Calculated properties

thermal Ir ALD process (precursor: (1,5-cyclooctadiene)(ethylcyclopentadienyl)iridium(I), reactants: O3 then H2, substrate: Ir(211)), doses: 10 Pa for 2 s then 100 Pa for 10 s then 100 Pa for 10 s, with 5 s purges, cod: 1,5-cyclooctadiene; a mean-field microkinetic model on rev-vdW-DF2 (worse than guessing on published processes) (remark: this model missed its lab check; every site acts as a step edge in the model; the precursor already loosens a ligand as it lands; the model has no sink for the precursor's carbon, so any that stays limits growth; no growth of Ir; that may be false, as this functional puts deposition too far uphill); net per-cycle Ir growth at 200 °C: 0.0065 atoms/nm²